DFT results

formula & space group & system & functional & result \\
\hline
MgSiO$_2$(CO$_3$) & P2$_1$, No. 4 & - & r²SCAN+rVV10 & formation energy -2.5 eV/atom \\
Ta3O & R-3c & (0001) surface & DFT-r2SCAN & surface energy 2.0 J/m2 \\